| crystal | space group | functional | result |
|---|---|---|---|
| CuMnScSe3 | P21/m | r2SCAN shifted to the HSE06 gap | refractive index at 589 nm at 28° to the c axis 3.39; refractive index along the b axis at 589 nm 3.55; RI at 589 nm (vibration direction 39° from a) 3.56 |
| Co3Te8 | R-3 | r²SCAN | PDOS(EF) of cobalt 3d orbitals per eV per atom of Co 0.25; PDOS(EF) of tellurium 5s orbitals per eV per atom of Te 0.010; PDOS(EF) of tellurium 5p orbitals per eV per atom of Te 0.14 |
| CrNi2Se3 | P2_1/m | r2SCAN+rVV10 | largest spin magnetic moment in an atom-centered sphere 2.63 μB |
| CsZn2CrBr8 | R-3 | r2SCAN+U+rVV10 | effective mass of electrons 5.70 m_0 |